Computed values

| formula | space group | method | remark | ΔE relative to C2/c [meV/atom] |
|---|---|---|---|---|
| Ti₂BiNaO₆ | C2/m | LAK | doubtful: it includes the strain energy of another functional's geometry | 16.13 |
| KAlTe2 | Cccm | PBEsol+D3 | doubtful: it includes the strain energy of another functional's geometry | 17.67 |
| BiO2 | P42/mnm | LDA | doubtful: it includes the strain energy of another functional's geometry | 83.00 |
| AlMg₂ | Cmcm | RPA@r2SCAN | - | -0.240 |